Simulation summary

triclinic GaAlH4S2BrCl5 in #1 by HSE06 -> calculated E_gap 5.30 eV
orthorhombic Ag2CdGeS4 in #31 by r²SCANh -> calculated E_gap 1.74 eV; vs expt.: Ag2CdGeS4 (orthorhombic): band gap 2.32 eV
tetragonal ordered Mg0.8Hg0.2S in #87 by r2SCAN -> calculated E_gap 0.98 eV
cubic Cs2RbFeF6 in #225 by r²SCAN+U -> calculated E_gap 4.07 eV
orthorhombic Ga8Ge in #69 by r2SCAN -> calculated E_gap 0.00 eV
Tl2MgSe2 in R-3m by rev-vdW-DF2 -> calculated E_gap 0.18 eV
RbHf6(CN2)2F21 in Fmm2 by r²SCANh -> calculated E_gap 4.63 eV
tetragonal Nb8W6O7 in #123 by HSE06 -> calculated E_gap 0.00 eV